Simulation summary

In3GaSbAs3 in Amm2, +3.6% biaxial strain in the (100) plane by SG4 => calculated energy band gap 0.0 eV
TaAs in I41md, tetragonal, uniaxially strained by +1% along [001] by AM05 => calculated energy band gap 0.0 eV